DFT results

N vacancy close to the GaN(0001)/Al₂O₃ interface, 1.5 Å into the GaN from interface 1, the Ga face, (0001), of GaN against Al2O3; r2SCAN (remark: one site in one model; a metastable level in HSE06; the same calculation in HSE06 missed its lab check); Et − Ev (0/-1), GaN 2.16 eV